Computed values

With r2SCAN+rVV10//rev-vdW-DF2, we obtain for the decomposition of H$_{2}$O* to OH* + H* over Ru(0001) in the presence of coadsorbed cyclopentadienyl (Cp) at 1.9 nm⁻² (1.59 nm² of surface per periodic cell) (remark: the same calculation in rev-vdW-DF2 missed its lab check on clean surfaces' barriers; the clean surface's cell may differ in width) an energy of the transition state less that on the clean surface, both relative to the gas of -0.13 eV. Calculations on the reaction Rh(CH2CHCHCH2)(Cp)* → Rh(CH2CHCCH2)(Cp)* + H* on Rh(111) precovered with 12.7 H per nm² (1.57 nm² of surface per periodic cell) with optB88-vdW//rev-vdW-DF2 (remark: the same calculation in rev-vdW-DF2 missed its lab check on clean surfaces' barriers; the barrier may be too high, as the path starts above the reactants' lowest state; it binds differently on the clean surface) yield an energy of the transition state less that on the clean surface, both relative to the gas of 1.78 eV.